Calculated properties

| Formula | Case | Method | Remark | Hf 4f7/2 binding energy (referenced to the vacuum level of the adsorbate-free surface, calibrated to one measured line) [eV] |
|---|---|---|---|---|
| aminated monoclinic HfO2(001), with 3.8 bridging NH2 and 3.8 bridging OH per nm² | surface Hf atom (bonded to 6 O and N, and to F of the adsorbate; 1.6 Å below the adsorbate-free surface's top heavy atom) beside intact adsorbed MoF6, coverage 0.95 per nm² | r²SCAN ΔSCF on r²SCAN+rVV10 geometries | its lab check passed, but had no case like this; the surface is metastable, as it has a lower form; its calibration, in a metal, may not carry over; at best metastable, as a reacted form is lower; less sure for a transition metal in a compound | 21.21 |